Na on Zn's site next to interstitial H in zinc-blende ZnS (F-43m) (charge 0, atom: Na with 6 S at 2.53 to 3.13 Å and 3 Zn at 2.84 Å, part of the defect) was studied in PBEsol ΔSCF on r2SCAN geometries (remark: such values missed their lab check, which had only other elements), where its Na 1s core-level shift with respect to Na_Zn in the -1 charge state equals 0.98 eV.